First-principles data

the reaction MoO2I2* → MoOI2* + O* on Mo(110) precovered with 23.2 B per nm² (1.12 nm² cell) was studied in r2SCAN+rVV10//rev-vdW-DF2 (remark: the same calculation in rev-vdW-DF2 missed its lab check on clean surfaces' barriers; the path may rise further; only an estimate, as no saddle converged), where its transition-state energy relative to the adsorbed reactant equals 0.23 eV and its transition-state level on the energy profile, with the gas-phase reactant as zero equals -1.51 eV. the dissociation of adsorbed CO2 into adsorbed CO and O on C-precovered Ir(111) (3.9 C atoms per nm²) (supercell area of 1.03 nm²) was studied in rev-vdW-DF2 (remark: this method missed its lab check on clean surfaces' barriers; the search may have missed a lower arrangement of the layer), where its transition-state energy relative to the adsorbed reactant equals 0.97 eV, its activation energy of the reverse reaction from the separately adsorbed products equals 1.16 eV, its transition-state level on the energy profile, with the gas-phase reactant as zero equals 0.78 eV and its change in apparent activation energy relative to the clean surface, both measured from the gas phase equals 0.46 eV. the reaction CHCHCCC* → CHCHC* + C2* on Ni/Si-terminated NiSi(111) was studied in rev-vdW-DF2 (remark: this method missed its lab check; the surface itself rearranges), where its transition-state energy relative to the adsorbed reactant equals 1.76 eV. Within r2SCAN+rVV10//rev-vdW-DF2, the reaction SiF2CH3* → SiFCH3* + F* on Si-terminated IrSi(011) (axes b < a < c) (remark: the same calculation in rev-vdW-DF2 missed its lab check) is found to have a transition-state energy relative to the adsorbed reactant of 0.09 eV. the reaction SiHCl3* → SiHCl2* + Cl* on Si-terminated C54-TiSi2(111) was studied in rev-vdW-DF2 (remark: this method missed its lab check; an adsorbed state has a lower form, perhaps behind a barrier; a pose with a barely broken bond is lower; a lower path, on which other bonds change too, may exist), where its transition-state energy relative to the adsorbed reactant equals 0.61 eV. the decomposition of adsorbed cyclo[CH2CH2CHCHCH] to adsorbed cyclopentadiene and adsorbed H on Ru(0001) was studied in r2SCAN+rVV10//rev-vdW-DF2 (remark: the same calculation in rev-vdW-DF2 missed its lab check), where its transition-state energy relative to the adsorbed reactant equals 0.32 eV. the reaction Ta(NH3)Br4* → Ta(NH3)Br3* + Br* on N-terminated ε-TaN(10-11) was studied in optB88-vdW//rev-vdW-DF2 (remark: the same calculation in rev-vdW-DF2 missed its lab check), where its transition-state energy relative to the adsorbed reactant equals 0.00 eV. Within rev-vdW-DF2, the CH2CH* fragmentation step giving CH2* + CH* on a CoSi(100) slab with an Co/Si mixed termination (remark: this method missed its lab check) is found to have a transition-state energy relative to the adsorbed reactant of 1.61 eV. Within r2SCAN+rVV10//rev-vdW-DF2, the reaction AlH(N(CH3)2)2* → AlH(N(CH3)2)* + N(CH3)2* on Al-terminated γ-TiAl(110) (remark: the same calculation in rev-vdW-DF2 missed its lab check; the slab's lower magnetic state isn't used) is found to have a transition-state energy relative to the adsorbed reactant of 1.15 eV and a transition-state level on the energy profile, with the gas-phase reactant as zero of -2.01 eV. the Ti(NH)Cl* fragmentation step giving TiCl* + NH* on a TiN(100) slab with an N/Ti mixed termination was studied in optB88-vdW//rev-vdW-DF2 (remark: the same calculation in rev-vdW-DF2 missed its lab check; the saddle has no imaginary mode on a rigid slab), where its transition-state energy relative to the adsorbed reactant equals 2.58 eV. the reaction CH3C* → CH3* + C* on Mo/N-terminated β-Mo2N(001) was studied in r2SCAN+rVV10//rev-vdW-DF2 (remark: the same calculation in rev-vdW-DF2 missed its lab check), where its transition-state energy relative to the adsorbed reactant equals 0.83 eV. Within optB88-vdW//rev-vdW-DF2, the surface reaction HCOO_ads → HCO_ads + O_ads on single-crystal W(110) (remark: the same calculation in rev-vdW-DF2 missed its lab check; the saddle has no imaginary mode on a rigid slab; the saddle is mainly another motion than the bond's breaking) is found to have a transition-state energy relative to the adsorbed reactant of 0.17 eV. Within optB88-vdW//rev-vdW-DF2, CH3CHCH_ad → CH3CCH_ad + H_ad on δ-Ni2Si (100) (Ni-terminated, axes b < a < c) (remark: the same calculation in rev-vdW-DF2 missed its lab check) is found to have a transition-state energy relative to the adsorbed reactant of 1.16 eV. the reaction Co(EtCp)2* → Co(cyclo[C(CHCH3)CHCHCHCH])(EtCp)* + H* on Si-terminated CoSi2(111) was studied in r2SCAN+rVV10//rev-vdW-DF2 (remark: the same calculation in rev-vdW-DF2 missed its lab check; the barrier may be too low, as DFT didn't follow the whole path), where its transition-state energy relative to the adsorbed reactant equals 1.34 eV and its transition-state level on the energy profile, with the gas-phase reactant as zero equals -0.62 eV. loss of one Br atom from adsorbed SiBr2Cl2 to the surface, forming SiBrCl2* and Br*, on Si-terminated Mo5Si3(110) was studied in optB88-vdW//rev-vdW-DF2 (remark: the same calculation in rev-vdW-DF2 missed its lab check; DFT didn't follow the whole path), where its transition-state energy relative to the adsorbed reactant equals 0.35 eV and its transition-state level on the energy profile, with the gas-phase reactant as zero equals -0.24 eV. Within optB88-vdW//rev-vdW-DF2, the dissociation step *AlH(CH3)2I → *AlH(CH3)I + *CH3 on the Al-terminated (001) facet of theta-phase CuAl2 (remark: the same calculation in rev-vdW-DF2 missed its lab check) is found to have a transition-state energy relative to the adsorbed reactant of 0.70 eV. the reaction Al(dmap)* → Al* + dmap* on Ni(111) (dmap: 1-dimethylamino-2-propoxide) was studied in RPBE//rev-vdW-DF2 (remark: DFT didn't follow the whole path), where its transition-state energy relative to the adsorbed reactant equals 2.72 eV. Within optB88-vdW//rev-vdW-DF2, CH3N(CH3)CH2CN(CH)CH3(ads) → CH3N(CH2)CH2CN(CH)CH3(ads) + H(ads) on CoAl(110) with mixed Al/Co termination (remark: the same calculation in rev-vdW-DF2 missed its lab check) is found to have a transition-state energy relative to the adsorbed reactant of 0.78 eV. Within optB88-vdW//rev-vdW-DF2, the reaction Ti(C6H6)2* → Ti(cyclo[CCHCHCHCHCH])(C6H6)* + H* on Si-terminated TiSi(210) (axes b < c < a) (remark: the same calculation in rev-vdW-DF2 missed its lab check) is found to have a transition-state energy relative to the adsorbed reactant of 0.39 eV and a transition-state level on the energy profile, with the gas-phase reactant as zero of -0.72 eV. Within rev-vdW-DF2, the reaction SiH2F2* → SiHF2* + H* on Ru/Si-terminated CsCl-type RuSi(110) (remark: this method missed its lab check; it probably has a faster way to split) is found to have a transition-state energy relative to the adsorbed reactant of 0.36 eV and a transition-state level on the energy profile, with the gas-phase reactant as zero of -1.25 eV. the Hf(NH2)(HI)I2* fragmentation step giving Hf(NH2)I2* + HI* on a HfN(100) slab with an Hf/N mixed termination was studied in optB88-vdW//rev-vdW-DF2 (remark: the same calculation in rev-vdW-DF2 missed its lab check; the program warned about an electronic state; freeing the products takes more than this barrier; a reactant or product has no intact minimum), where its transition-state energy relative to the adsorbed reactant equals 0.16 eV. Within optB88-vdW//rev-vdW-DF2, the reaction HCl* → Cl* + H* on Si-terminated MnP-type RhSi(011) (axes b < a < c) (remark: the same calculation in rev-vdW-DF2 missed its lab check) is found to have a transition-state energy relative to the adsorbed reactant of 0.12 eV and a transition-state level on the energy profile, with the gas-phase reactant as zero of -0.25 eV. the CH3N(CH)CH* fragmentation step giving CH3NCH* + CH* on an IrAl(110) slab with an Al/Ir mixed termination was studied in optB88-vdW//rev-vdW-DF2 (remark: the same calculation in rev-vdW-DF2 missed its lab check), where its transition-state energy relative to the adsorbed reactant equals 1.50 eV. Within optB88-vdW//rev-vdW-DF2, the elementary step CHCHCH* → C2H2* + CH* on Si-terminated PtSi(011) (b < a < c setting) (remark: the same calculation in rev-vdW-DF2 missed its lab check; the surface itself rearranges) is found to have a transition-state energy relative to the adsorbed reactant of 2.43 eV.